Computed values

Ta(NtBu)(NEt2)3 adsorbed on Si(111), with one H on each top Si atom, molecularly adsorbed at 0.65 per nm² by r2SCAN+rVV10 → closest nonbonded H···H contact between adsorbate and surface 2.09 Å, largest Ta-N bond length change upon adsorption -0.014 Å